| compound | case | method | remark | result |
|---|---|---|---|---|
| H transfer from adsorbed (CH3)3CNH2 to the surface, leaving adsorbed CH3C(CH2)(CH3)NH2, on Ir(111) already bearing 1.9 MeCp ligands per square nanometer | simulation cell of 1.61 nm² in the surface plane | harmonic transition-state theory on optB88-vdW//rev-vdW-DF2 | the same calculation in rev-vdW-DF2 missed its lab check on clean surfaces' barriers; may be too fast, as any rise to the separated fragments isn't counted | log10 kf(200 °C) in s⁻¹ 2.8; log10 kf(300 °C) in s⁻¹ 4.4; log10 kf(400 °C) in s⁻¹ 5.6 |
| the reaction Mo(cyclo[C(CHCH3)CHCHCHCHCH])* → Mo* + cyclo[C(CHCH3)CHCHCHCHCH]* on Mo(110) | - | harmonic transition-state theory on rev-vdW-DF2 | this method missed its lab check on barriers; an adsorbate's ring lies on the surface, and has nearly left its metal; close to its periodic image, so may depend on the cell's size | log10 kf(200 °C) in s⁻¹ 7.0; log10 kf(300 °C) in s⁻¹ 8.1; log10 kf(400 °C) in s⁻¹ 8.9 |
| reaction Ru(dmbd)(CO)3* → Ru(dmbd)(CO)2* + CO* on Ru(10-15) precovered with 5.9 O per nm² | 1.69 nm² cell, dmbd: 2,3-dimethylbutadiene | harmonic transition-state theory on RPBE//rev-vdW-DF2 | the search may have missed a lower arrangement of the layer; may be too fast, as any rise to the separated fragments isn't counted | log10 kf(200 °C) in s⁻¹ 11.8; log10 kf(300 °C) in s⁻¹ 12.1; log10 kf(400 °C) in s⁻¹ 12.2; log10 of the reactive uptake coefficient at 300 °C, excluding site blocking by the layer -7.4 |
| reaction Rh(acac)(cod)* + O* → Rh(cyclo[CH2CH2CHCHCH2CHCHCH])(acac)* + OH* on Rh(100) | acac: acetylacetonate, cod: 1,5-cyclooctadiene | harmonic transition-state theory on rev-vdW-DF2 | this method missed its lab check on barriers | lg(kf/s⁻¹) at 200 °C, site-normalised, unit coverages 0.1; lg(kf/s⁻¹) at 300 °C, site-normalised, unit coverages 2.3; lg(kf/s⁻¹) at 400 °C, site-normalised, unit coverages 3.9; log10 of the reverse rate constant in s⁻¹ at 300 °C, per site at unit coverages 0.0 |